DFT results

A defect pair of a titanium-on-silicon substitution and a sulfur-on-carbon substitution in 4H-SiC (4H phase, 0 charge state, C_3v configuration) was studied in PBEsol at r2SCAN's lattice, where its average distance between the defect S atom and 3 neighboring Si atoms equals 2.177 Å.